According to GGA-PBEsol, WNb2Ge6 in C222, orthorhombic has a v_t (polycrystal) of 3.561 km/s and a θ_D from elastic constants of 469.4 K.

According to PET-OMat-S (machine-learned potential), Ru3NiIr12 in Immm, orthorhombic has a v_t (polycrystal) of 3.204 km/s and a θ_D from elastic constants of 437.1 K.

At the SevenNet-l3i5 (machine-learned potential) level, BiAcLi2RbSb in C2/m, monoclinic shows a v_t (polycrystal) of 1.258 km/s and a θ_D from elastic constants of 128.7 K.

At the MACE-MPA-0 (machine-learned potential) level, HgBe3TeS3 in R3m, rhombohedral shows a v_t (polycrystal) of 2.513 km/s and a θ_D from elastic constants of 311.0 K.

At the MACE-MPA-0 (machine-learned potential) level, Zn4Mg2Se2S3Te in Cm, monoclinic shows a v_t (polycrystal) of 2.334 km/s and a θ_D from elastic constants of 269.8 K.

According to SevenNet-0 (machine-learned potential), PbSnTi4Ta2 in C2, monoclinic has a v_t (polycrystal) of 1.758 km/s and a θ_D from elastic constants of 223.4 K.

According to GGA-PBEsol, AgRbS3 in C2/c, monoclinic has a v_t (polycrystal) of 1.319 km/s and a θ_D from elastic constants of 149.2 K.

According to PET-OMAD-S (machine-learned potential), Ga3AlY2La2 in P-4m2, tetragonal has a v_t (polycrystal) of 1.950 km/s and a θ_D from elastic constants of 226.2 K.

According to Stillinger-Weber (force field), Hg2Cd2ZnSe2Te3 in Cm, monoclinic has a v_t (polycrystal) of 1.734 km/s and a θ_D from elastic constants of 185.4 K.

At the LDA level, RhLiNaKH6 in F-43m, cubic shows a v_t (polycrystal) of 3.017 km/s and a θ_D from elastic constants of 460.6 K.

At the GGA-PBEsol level, Ga4Co5Cr in P4/mmm, tetragonal shows a v_t (polycrystal) of 2.971 km/s and a θ_D from elastic constants of 440.4 K.

At the PET-OMat-S+D3(BJ) (machine-learned potential) level, HgMg2CdS3Se in Amm2, orthorhombic shows a v_t (polycrystal) of 1.846 km/s and a θ_D from elastic constants of 212.9 K.